{"formula": "GaN(0001)–Al2O3 interface structure", "case": "interstitial H (charge -1; 3.3 Å into the amorphous Al2O3 from the interface at the Ga face (0001) of GaN; nearest its centre are H at 0.0 Å, Al at 1.6 Å and Al at 1.7 Å) in a stack", "xc": "PBEsol on HSE06 geometries", "remark": "atoms' shifts narrowly missed their lab check; one small model of the interface; the glass has partly ordered; includes a wider rearrangement of the stack", "initial-state Al 2p binding energy shift due to the defect, for a single atom 1.6 Å from the defect centre [eV]": -0.38, "initial-state Al 2p binding energy shift due to the defect, for a single atom 1.7 Å from the defect centre [eV]": -0.38, "initial-state O 1s binding energy shift due to the defect, for a single atom 2.3 Å from the defect centre [eV]": -0.57, "defect-induced O 1s BE shift without final-state effects (mean of 2 atoms 2.4 Å from the defect center, lower signed value of the 2 site types there) [eV]": -0.37, "defect-induced O 1s XPS binding energy shift in the initial-state approximation, averaged over the 2 atoms forming the higher-valued of 2 sets located 2.4 Å from the center of the defect [eV]": -0.30, "initial-state O 1s binding energy shift due to the defect, for a single atom 2.5 Å from the defect centre [eV]": -0.52}